third transition state in the aqueous cleavage of the Si-Si bond of Si(OH)3-SiH2PH2 (a cluster model of phosphorus-doped silicon) by OH⁻, 3 further explicit waters, etchant at 1 mol/L, associative path; at this point: H transfer
functional: ωB97M-V/SMD//B3LYP-D4
intrinsic atomic orbital charge on the central Si: 1.91 e
intrinsic atomic orbital charge on the leaving Si: 0.03 e

fourth transition state in the aqueous cleavage of the Si-Ge bond of SiH-Ge at a corner of a ten-atom cage cut from silicon and capped with H, as on a (111) face, with Si elsewhere (a cluster model of SiGe) by F⁻, 3 further explicit waters, etchant at 1 mol/L, associative path; at this point: H transfer
functional: ωB97M-V/SMD//B3LYP-D4
intrinsic atomic orbital charge on the central Si: 0.74 e
intrinsic atomic orbital charge on the leaving Ge: -0.19 e